Calculated properties

Q: What does DFT-PBE give for Ga3AlN4 (Pmc21) (+1.5% uniaxial strain along [100])?
A: The longest distance from N to its first shell of neighbours is 1.991 Å and the mean transverse strain is -0.352 %.

Task: estimate the DFT-PBE result for V3HfO8 (Pm).
Answer: volume 17 Å³ per atom